HSE06 (CP2K, on relaxed structures) predicts that the Si hop via Si0–Si2+–O at the (001) Si/SiO2 interface (model B, strain ε = +7.0%, entry 46, d_Si–Si = 2.34 Å, θ_Si–O–Si = 150°) has a formation energy relative to the atom in crystalline Si of 3.18 eV and an energy change in the hop of 0.0703 eV.